- reduced-density amorphous InGaZnO4 (ρ = 5.24 g cm⁻³), O atom (bonded to 1 In, 1 Ga and 1 Zn; 3.99 Å from the defect) at an O vacancy (charge 0; the missing O was bonded to 1 In, 1 Ga and 1 Zn; nearest metals Ga at 1.5 Å, Zn at 1.7 Å, In at 2.3 Å, Zn at 3.0 Å and Zn at 3.2 Å): DFT (r2SCAN) (remark: such values missed their lab check; a learned potential made the glass; the structure isn't a minimum in HSE06) ¹⁷O NMR quadrupolar coupling parameter C_Q 3.74 MHz, asymmetry ηQ of the quadrupole coupling tensor 0.70